First-principles data

## Zn diffusion along the (20-21)[1-210] symmetric tilt grain boundary in hcp Ru
RPBE results
remark: the same calculation in r2SCAN missed its lab check
segregation energy from the energetically most favorable site in bulk ruthenium (negative if exothermic): -0.72 eV